Calculated properties

| compound | symmetry | system | theory | calculated electronic gap between occupied and empty levels [eV] |
|---|---|---|---|---|
| MoSe3Te5W3 | P3m1 | Sc incorporated on the W sublattice (next to 6 Se), 1 out of 9 | r²SCAN+rVV10 | 0.000 |